DFT results

According to r2SCAN, RaLi2GeS4 (I-42m, #121) has a field gradient Vzz (Ge) of -0.48 ×10²¹ V/m², a field gradient's asymmetry (Ge) of 0.00, a quadrupole coupling size (Ge) of 2.27 MHz, a highest NQR line (Ge) of 0.378 MHz, a field gradient Vzz (S) of 14.1 ×10²¹ V/m² and a field gradient's asymmetry (S) of 0.15.